## W native oxide, modeled as a-WO3 with 4.1 OH/nm², reaction BuPO3H2 → O2P(OH)Bu* + H* (by O-H scission; BuPO3H2 = butylphosphonic acid), 1.46 nm² supercell, gas pressure 10 Pa
transition-state theory on rev-vdW-DF2//r²SCAN+rVV10 results
remark: this method missed its lab check on sticking probabilities; a lower path may exist; one patch of a glass that a learned potential made; the product can fall back, so it assumes a further step that takes 1 s; the product is barely a minimum; with estimated vibrations
log10 of the net rate per site in s⁻¹ at 150 °C, ignoring competing reactions: -7.1
log10 of the net rate per site in s⁻¹ at 250 °C, ignoring competing reactions: -6.5
log10 of the net rate per site in s⁻¹ at 350 °C, ignoring competing reactions: -8.1
log10 of the net rate per site in s⁻¹ at 450 °C, ignoring competing reactions: -9.3

## Si3N4, recoiling N atom, β-Si3N4 structure, PKA off the threefold axes with 3 Si neighbors, 182-atom supercell, 0 K, recoil direction [-0.03 -0.1 0.13 1], 60° from the direction to a bonded neighbor, impact parameter 0.3 Å with the Si atom 3.4 Å ahead, single trajectory, PKA energy 56.3 eV
r²SCAN molecular dynamics results
E_pot(t = 26.09 fs) − E_pot(perfect crystal): 26.95 eV
E_pot(t = 38.86 fs) − E_pot(perfect crystal): 40.42 eV
E_pot(t = 58.11 fs) − E_pot(perfect crystal): 40.29 eV
E_pot(t = 88.94 fs) − E_pot(perfect crystal): 34.96 eV
E_pot(t = 130.76 fs) − E_pot(perfect crystal): 27.41 eV
E_pot(t = 195.1 fs) − E_pot(perfect crystal): 25.63 eV

## La(C2H6O7P2)(H2O)6⁺ (aq), square antiprismatic, singlet, ligand bound by 2 phosphoryl O, protonated at alcohol O and phosphoryl O ×2; ligand, in any protonation state: 1-hydroxyethane-1,1-diphosphonate
B3LYP-D4/C-PCM with no outer waters results
shortest bond length from La to the ligand's phosphoryl O: 2.477 Å
longest bond length from La to the ligand's phosphoryl O: 2.489 Å
shortest La–O(aqua) bond length: 2.651 Å
La–H2O bond length (max): 2.664 Å

## 180° domain wall parallel to (10-10) in Al0.741Ca0.130Si0.130N (wurtzite, P6_3mc), inversion domain boundary of zigzag IDB* type, one randomly generated alloy arrangement with 216 sites
r²SCAN on r²SCAN+rVV10 geometries results
remark: not checked against measurements
EDW: 155 mJ/m²
mean domain-wall motion barrier (rigid planar wall, one step): 597 mJ/m²